Crystal, Case, Functional, Remark, ΔH_rxn at 298 K [kJ mol⁻¹]
gas-phase reaction Ir(hfac)(CO)2 + SiH2Cl2 → IrH(SiHCl2)(hfac)(CO)2, hfac: hexafluoroacetylacetonate, PW6B95-D3(BJ)//ωB97X-D3(BJ), the same calculation in ωB97M-V missed its lab check on transition metals' reaction enthalpies, -43.5